Simulation summary

N_O defect in amorphous InGaZnO4 with a low mass density of 5.53 g cm⁻³, charge -1, as a nitride ion, with N bonded to Zn at 2.00 Å, Zn at 2.00 Å, In at 2.10 Å, In at 2.12 Å by r2SCAN (remark: a learned potential made the glass) -> ω_max of the defect (harmonic, host fixed) 656 cm-1, net atomic charge of that N from Bader analysis -1.51 e